Computed values

With rev-vdW-DF2//r2SCAN+rVV10, we obtain for the reaction N-H* + Mn(iPr-amd)2 → N-Mn(iPr-amd)* + HiPr-amd (first ligand exchange; iPr-amd = N,N'-diisopropylacetamidinato) on β-Si3N4(0001) with 6.0 NH2 and 6.0 NH per nm² (1.50 nm² cell) (remark: r2SCAN+rVV10 missed its lab check on barriers; a higher saddle may lie on the way) an energy barrier measured from the adsorbed state of 0.47 eV, a ΔE$_{TS}$ with reactants at infinite separation as reference of -0.23 eV, a reverse barrier from the adsorbed products of 0.18 eV and a max(E$_j$ − E$_i$) over all states i and later states j of the reaction path, including the desorbed state of 1.05 eV.
Calculations on the reaction GeH3SiH3(g) + H* → GeH3* + SiH4(g) (exchange with a surface group; the molecule's Ge atom gives one of its own H atoms to the leaving group, and takes the surface's) at a surface Si atom on Si(001)-(2×1):H (2.36 nm² cell) with HSE06-D3(BJ)//r2SCAN+rVV10 with a ωB97M-V cluster correction (remark: not checked against measurements) yield a reaction barrier with respect to the adsorbed initial state of 1.71 eV, a saddle-point energy relative to the reactant asymptote of 1.21 eV, a reverse barrier from the adsorbed products of 1.80 eV and an overall barrier E$_b$ (biggest climb from any state to a downstream state, up to and including desorption) of 1.71 eV.
Calculations on the reaction O-H* + O-Al(OH)2* → (O)2Al(OH)* + H2O (condensation; following O-H* + AlMe3 → O-AlMe2* + CH4 and then O-AlMe2* + H2O → O-AlMe(OH)* + CH4 and then O-AlMe(OH)* + H2O → O-Al(OH)2* + CH4; the grafted Al is bonded to one O and one OH of the surface) on OH-terminated amorphous SiO$_2$ (4.1 OH nm⁻²) (1.45 nm² cell) with HSE06-D3(BJ)//r2SCAN+rVV10 (remark: not checked against measurements; one patch of a glass that a learned potential made) yield an energy barrier of 0.61 eV, a reverse barrier from the adsorbed products of 0.59 eV and an overall barrier E$_b$ (biggest climb from any state to a downstream state, up to and including desorption) of 1.50 eV.
Calculations on the etch step (*Ge)2GeI2 + HI(g) → (*Ge)GeI3 + *GeH (HI breaking the Ge-Ge back bond; once the site has reacted with 1 HI) on (2×1) Ge(100) with one hydrogen atom chemisorbed on each atom of the surface dimers (1.28 nm² cell) with RPBE//r2SCAN+rVV10 (remark: r2SCAN+rVV10 missed its lab check on barriers; a lower path may exist) yield an activation energy E$_a$ with respect to the adsorbed reactant state of 1.36 eV, a saddle-point energy relative to the separated-reactant asymptote of 1.55 eV, a reverse barrier of 1.64 eV and an overall activation barrier ΔE‡ (largest uphill difference between any state and a subsequent one) of 1.55 eV.
With r2SCAN+rVV10, we obtain for the reaction Si-O + CH3OH → Si-OCH3 + H-O of one molecule with one Si-O bond in H-free amorphous silicon oxycarbide with 9 at.% C (Si$_{42}$C$_{10}$O$_{64}$ model) (at one 1.67 Å bond picked for a low transition state, with the attacked Si bonded to 4 O, and the leaving O to 2 Si at an angle of 158° to the bond) (remark: barely checked against measurements; the glass is a bond-switching model; other bonds change too; probably about 0.2 eV too low, to judge by coupled cluster on molecules; includes the molecule's move from another atom, where it may react more easily) a barrier height from the molecule's lowest-energy configuration adjacent to the bond of 0.66 eV.
Calculations on the reaction O2 → O* + O* (dissociative adsorption) on bare Ir(111) (1.02 nm² cell) with RPBE//r2SCAN+rVV10 (remark: r2SCAN+rVV10 missed its lab check on barriers) yield an energy barrier measured from the adsorbed state of 0.19 eV and a ΔE$_{TS}$ with reactants at infinite separation as reference of -0.51 eV.
Calculations on the etch step (*As)2(*AsF)InF → the surface without it + InF(g) (InF leaving; once the site has reacted with 1 F2) on clean InAs(110) (1.57 nm² cell) with RPBE//r2SCAN+rVV10 (remark: not checked against measurements; a higher saddle may lie on the way; a spin crossing wasn't calculated; it's only for a move to another site; its electronic state is in doubt; the saddle may be that of another motion) yield an activation energy E$_a$ of 1.47 eV and a reverse barrier from the adsorbed products of 1.20 eV.
With rev-vdW-DF2 on r2SCAN+rVV10 geometries, we obtain for the reaction Si-H + HBr → Si-Br + H2 of one molecule with one Si-H bond in hydrogenated amorphous silicon, with 10% H (modelled as H12Si108) (at one 1.49 Å bond picked for a low transition state, with the attacked Si bonded to H at 1.49, Si at 2.32, Si at 2.32 and Si at 2.35 Å, and the leaving H to 1 Si) (remark: barely checked against measurements; a learned potential made the glass; other bonds change too; probably about 0.2 eV too low, to judge by coupled cluster on molecules; the highest of 3 saddles; a higher saddle may lie on the way) a barrier height from the molecule's lowest-energy configuration adjacent to the bond of 0.09 eV.
Calculations on the ligand transfer O* + Hacnac → O-H* + acnac* (acnac = 4-iminopent-2-en-2-olate), which hands acnac to a top Y atom (originally bonded to 5 O) on bare bixbyite Y2O3(111) (1.94 nm² cell) with r2SCAN+rVV10 (remark: not checked against measurements; the ligand ends on another atom) yield an energy barrier from the adsorbed state of 0.06 eV, a saddle-point energy relative to the separated reactants of -1.86 eV, a reverse barrier of 0.62 eV and an E$_a$,overall (largest rise from any state to a later one) of 0.06 eV.
With RPBE//r2SCAN+rVV10, we obtain for the reaction SH* → S* + H* (decomposition of an adsorbed fragment; the group's H moves to a surface Si atom that is two bonds from its site) at the two atoms of one dimer (Si-SH and Si-H) on otherwise clean Si$_{0.5}$Ge$_{0.5}$(001)-2×1 with its in-plane lattice constant fixed to that of Si (strain −2.0%) (2.36 nm² cell) (remark: r2SCAN+rVV10 missed its lab check on barriers; one random arrangement of the alloy; the reference surface relaxed to a lower form) a reaction barrier of 0.60 eV and a reverse barrier of 0.42 eV.
With ωB97M-V//r2SCAN+rVV10, we obtain for the reaction O-H* + AlMe3 → O-AlMe2* + CH4 (first ligand exchange) on GaAs(110), with one OH on each top Ga and one H on each top As (1.35 nm² cell) (remark: r2SCAN+rVV10 missed its lab check on barriers) an energy barrier measured from the adsorbed state of 0.91 eV, a ΔE$_{TS}$ with reactants at infinite separation as reference of -0.65 eV and a reverse barrier from the adsorbed products of 2.22 eV.
With r2SCAN on r2SCAN+rVV10 geometries, we obtain for the reaction S-S + H2O → S-OH + H-S of one molecule with one S-S bond in amorphous GeS2 (at the bond with the lowest transition state found) (remark: barely checked against measurements; a learned potential made the glass; probably about 0.2 eV too low, to judge by coupled cluster on molecules) a barrier height from the molecule's lowest-energy configuration adjacent to the bond of 2.15 eV.
With r2SCAN+rVV10, we obtain for the etch step (*N)(*O)2Si(OH) + H2O(g) → (*N)(*O)Si(OH)2 + *OH (H2O breaking the Si-O back bond, with a neighbouring group of the surface as the proton's relay) on amorphous Si$_2$N$_2$O with surface concentrations [NH$_2$] = 1.7 nm⁻², [OH] = 3.4 nm⁻² and [NH] = 3.4 nm⁻² (at the Si that starts bonded to O at 1.62, O at 1.63, O at 1.63 and N at 1.71 Å, whose 1.63 Å bond breaks, 1.18 nm² cell) (remark: this method missed its lab check on barriers; a lower path may exist; its edge-sharing tetrahedra may be unusually reactive; one patch of a glass that a learned potential made; one site of one small amorphous model; the surface is metastable, as it has a lower form) an activation energy E$_a$ with respect to the adsorbed reactant state of 2.66 eV, a saddle-point energy relative to the separated-reactant asymptote of 1.69 eV and a reverse barrier of 1.67 eV.
Calculations on the reaction H2(g) + C2H5* → H* + C2H6(g) (exchange with a surface group; the molecule's H atom bonds to the surface group's C atom, and the rest of the molecule stays on the surface) at a surface Al atom on otherwise hydrogen-covered AlN(0001) surface (H on three top atoms in four, a neighbouring Al bears H, 1.00 nm² cell) with HSE06-D3(BJ)//r2SCAN+rVV10 (remark: not checked against measurements; a higher saddle may lie on the way) yield an energy barrier measured from the adsorbed state of 0.92 eV and a ΔE$_{TS}$ with reactants at infinite separation as reference of 0.50 eV.
With r2SCAN+rVV10, we obtain for the ligand transfer F* + B(NMe2)3 → NMe2* + BF(NMe2)2, which hands NMe2 to a top La atom (originally bonded to 9 F) on LaF3(0001) (1.33 nm² cell) (remark: this method missed its lab check on barriers; a higher saddle may lie on the way; a lower path may exist; other bonds change too) an energy barrier from the adsorbed state of 1.73 eV, a saddle-point energy relative to the separated reactants of 0.89 eV, a reverse barrier from the adsorbed products of 0.20 eV and a largest cumulative energy rise from any state to a later one on the reaction and desorption pathway of 2.02 eV.
Calculations on the reaction GaCl3(g) + H* → GaCl2* + HCl(g) (exchange with a surface group; the two bonds swap partners) at a surface Sn atom next to Ge on H-covered Ge(001)-2×1 (2.56 nm² cell) with ωB97M-V//r2SCAN+rVV10 (remark: not checked against measurements) yield an energy barrier measured from the adsorbed state of 1.38 eV, a ΔE$_{TS}$ with reactants at infinite separation as reference of 0.49 eV and a reverse barrier from the adsorbed products of 0.88 eV.
With rev-vdW-DF2//r2SCAN+rVV10, we obtain for the reaction O-H* + SnMe(NMe2)3 → O-Sn(NMe2)3* + CH4 (first ligand exchange) on hydroxylated rutile SnO$_2$ (110) surface with terminal and bridging OH densities of 4.7 and 4.7 nm⁻² respectively (1.29 nm² cell) (remark: r2SCAN+rVV10 missed its lab check on barriers; a barrierless path may exist; a lower path may exist; charge probably enters the slab's conduction band, so it's sensitive to the k-mesh and method; sensitive to the slab's thickness) an energy barrier measured from the adsorbed state of 1.41 eV and a max(E$_j$ − E$_i$) over all states i and later states j of the reaction path, including the desorbed state of 1.41 eV.
With rev-vdW-DF2//r2SCAN+rVV10, we obtain for the reaction AlCl3(g) → AlCl2* + Cl* (dissociative adsorption; AlCl2 goes to the N rest atom and Cl to the In adatom) at an adatom and the nearest rest atom (bare In and bare N) on 2×2 In adatom structure of clean InN(000-1) (1.30 nm² cell) (remark: r2SCAN+rVV10 missed its lab check on barriers; the saddle may be that of another motion) an energy barrier measured from the adsorbed state of 0.70 eV, a ΔE$_{TS}$ with reactants at infinite separation as reference of -3.12 eV and a reverse barrier of 0.65 eV.
Calculations on the reaction Cl* + H* → HCl (ligand's removal by adsorbed hydrogen; following HCl → Cl* + H*) on clean Cu(111) (0.88 nm² cell) with rev-vdW-DF2//r2SCAN+rVV10 (remark: not checked against measurements) yield a reaction barrier of 1.29 eV, a reverse barrier from the adsorbed products of 0.23 eV and a max(E$_j$ − E$_i$) over all states i and later states j of the reaction path, including the desorbed state of 1.29 eV.
With HSE06-D3(BJ)//r2SCAN+rVV10, we obtain for the reaction O-H* + O-Ta(NtBu)(NEt2)2* → (O)2Ta(NtBu)(NEt2)* + HNEt2 (later ligand exchange; following O-H* + Ta(NtBu)(NEt2)3 → O-Ta(NtBu)(NEt2)2* + HNEt2; the grafted Ta is bonded to one O of the surface) on amorphous Ta$_2$O$_5$ surface with an OH density of 4.7 nm⁻² (1.27 nm² cell) (remark: r2SCAN+rVV10 missed its lab check on barriers; may be largely strain; one patch of a glass that a learned potential made; other bonds change too; the starting surface has a lower form) a reaction barrier of 0.58 eV, a reverse barrier from the adsorbed products of 0.79 eV and a max(E$_j$ − E$_i$) over all states i and later states j of the reaction path, including the desorbed state of 0.58 eV.
With rev-vdW-DF2 on r2SCAN+rVV10 geometries, we obtain for the reaction Si-C + CH3OH → Si-OCH3 + H-C of one molecule with one Si-C bond in amorphous SiBCN with 8% H (modelled as Si28B24N54C8H10) (mean over 3 typical bonds) (remark: barely checked against measurements; the glass is a bond-switching model; this glass's gap and easiest reactions may be those of defects; probably about 0.2 eV too low, to judge by coupled cluster on molecules; many such bonds gave no path; at some sites the attacked bond doesn't fully break; at some sites it includes the molecule's move from another atom, where it may react more easily) a barrier height from the molecule's lowest-energy configuration adjacent to the bond of 4.07 eV.
Calculations on the reaction Hf-O + CH3OH → Hf-OCH3 + H-O of one molecule with one Hf-O bond in HfSiO$_4$ in the amorphous state (at one 2 Å bond picked for a low transition state, with the attacked Hf bonded to 6 O, and the leaving O to 1 Si and 1 Hf at an angle of 164° to the bond) with r2SCAN+rVV10 (remark: barely checked against measurements; a learned potential made the glass; other bonds change too; probably about 0.2 eV too low, to judge by coupled cluster on molecules; the search is unsure in glasses with a metal; includes the molecule's move from another atom, where it may react more easily) yield a barrier height from the molecule's lowest-energy configuration adjacent to the bond of 0.35 eV.
With RPBE//r2SCAN+rVV10, we obtain for the reaction AsH2C(CH3)3(g) + Cl* → AsHC(CH3)3* + HCl(g) (exchange with a surface group; the molecule's H atom bonds to the surface group's Cl atom, and the rest of the molecule stays on the surface) at a surface Ga atom on otherwise adsorbate-free GaP(001)-2×4 with cation–anion mixed dimers (a neighbouring P bears H, 2.36 nm² cell) (remark: not checked against measurements; the barrier may be largely the molecule's release from another site) a reaction barrier with respect to the adsorbed initial state of 1.04 eV, a saddle-point energy relative to the reactant asymptote of 0.94 eV, a reverse barrier from the adsorbed products of 0.03 eV and an overall barrier E$_b$ (biggest climb from any state to a downstream state, up to and including desorption) of 1.16 eV.
Calculations on the ligand transfer Cl* + BBr3 → Br* + BClBr2, which hands Br to a top Cu atom (originally bonded to 3 Cl) on CuCl surface with (110) orientation (1.60 nm² cell) with rev-vdW-DF2//r2SCAN+rVV10 (remark: r2SCAN+rVV10 missed its lab check on barriers; the whole slab distorted, so it may not be the real surface) yield an energy barrier from the adsorbed state of 0.44 eV, a saddle-point energy relative to the separated reactants of -0.02 eV and a backward barrier from an intermediate of 0.11 eV.
With RPBE//r2SCAN+rVV10, we obtain for the reaction Zn(C2H5)2(g) → ZnC2H5* + C2H5* (dissociative adsorption; ZnC2H5 goes to the P atom and C2H5 to the In atom) at two top atoms that face each other across a trough (bare In and bare P) on bare InP(110) (1.47 nm² cell) (remark: r2SCAN+rVV10 missed its lab check on barriers) a reaction barrier with respect to the adsorbed initial state of -0.14 eV, a saddle-point energy relative to the reactant asymptote of 0.21 eV, a reverse barrier of 0.31 eV and an overall ΔE‡ (greatest rise from any state to any that follows it) of 0.36 eV.
With rev-vdW-DF2//r2SCAN+rVV10, we obtain for the ligand transfer F* + TiCl4 → Cl* + TiFCl3, which hands Cl to a top Cd atom (originally bonded to 7 F) on CdF$_2$ surface with (111) orientation (1.50 nm² cell) (remark: r2SCAN+rVV10 missed its lab check on barriers; a higher saddle may lie on the way) an energy barrier from the adsorbed state of 0.50 eV, a saddle-point energy relative to the separated reactants of -0.71 eV and a reverse barrier from the adsorbed products of 1.06 eV.
Calculations on the reaction Se (adatom) + Si (top layer) → Se (top layer) + Si (adatom) (an adatom's exchange into the top layer) on adsorbate-free Si$_{0.5}$Ge$_{0.5}$(001)-(2×1) with its in-plane lattice constrained to that of Si (−2.0%) (2.36 nm² cell) with HSE06-D3(BJ)//r2SCAN+rVV10 (remark: not checked against measurements; one random arrangement of the alloy) yield a reaction barrier of 1.71 eV and a reverse barrier of 1.27 eV.
Calculations on the reaction PHC(CH3)3* → PH* + H* + CH2C(CH3)2(g) (β-hydride elimination; the group's β H atom goes to a surface As atom that is bonded to its site) at two bonded surface atoms (Al-PHC(CH3)3 and As-H) on otherwise unpassivated AlAs(110) surface (1.36 nm² cell) with HSE06-D3(BJ)//r2SCAN+rVV10 (remark: not checked against measurements; a lower path may exist; its electronic state is in doubt) yield a reaction barrier of 3.15 eV and a reverse barrier from the adsorbed products of 0.79 eV.
With RPBE//r2SCAN+rVV10, we obtain for the ligand transfer F* + Hacac → acac* + HF, which hands acac to a top Ca atom (originally bonded to 7 F) on CaF2(111) (1.52 nm² cell) (remark: r2SCAN+rVV10 missed its lab check on barriers; a lower path may exist) an energy barrier from the adsorbed state of 0.80 eV, a saddle-point energy relative to the separated reactants of 0.96 eV, a reverse barrier from the adsorbed products of -0.01 eV and a largest cumulative energy rise from any state to a later one on the reaction and desorption pathway of 1.27 eV.
Calculations on the ligand transfer F* + AlCl(CH3)2 → Cl* + AlF(CH3)2, which hands Cl to a top Pb atom (originally bonded to 7 F) on β-PbF$_2$ (111) facet (1.35 nm² cell) with RPBE//r2SCAN+rVV10 (remark: r2SCAN+rVV10 missed its lab check on barriers; may include a rearrangement of the surface; no saddle was found; the barrier may be largely the molecule's release from another site) yield an energy barrier from the adsorbed state of 0.73 eV.